Computed values

## Hg1 Se2 Te2 Zn3 in R3m, arsenic substituting for selenium (AsSe) (next to 1 Hg and 3 Zn), doped with 12.5% arsenic
HSE06 results
calculated HOMO-LUMO gap: 0.000 eV

## Cd1 Hg3 Se4 in I-42m
B3LYP results
remark: doubtful
calculated HOMO-LUMO gap: 0.191 eV
calculated largest gap near EF: 0.799 eV

## Al1 As2 In3 Sb2 in P3m1, germanium substituting for antimony (GeSb) (site 2 of 2), substituted fraction x = 1/8
HSE06 results
calculated HOMO-LUMO gap: 0.000 eV

## ZnP2 in Pna21, Sn substituting for P (site 1 of 2), 1 in 16
HSE06 results
calculated HOMO-LUMO gap: 0.000 eV

## Bi3 Rh6 Se1 Te8 in P1, widely separated impurity pair
HSE06 results
calculated HOMO-LUMO gap: 0.072 eV

## Ag2 O4 Si1 Zn1 in Pc, rhenium substituting for zinc (ReZn), substituted fraction x = 1/4
HSE06 results
remark: doubtful: two programs disagree under PBEsol
calculated HOMO-LUMO gap: 1.450 eV
net spin magnetization integrated over the cell: 3 μ_B
max. atomic spin moment ms: 1.642 μ_B

## Cu2 Mn1 O6 Te1 in R3
r²SCAN results
calculated HOMO-LUMO gap: 0.000 eV

## pyrite-type PdN2 in Pa-3, scandium substituting for palladium (ScPd), substituted fraction x = 1/8
optB88-vdW results
calculated HOMO-LUMO gap: 0.000 eV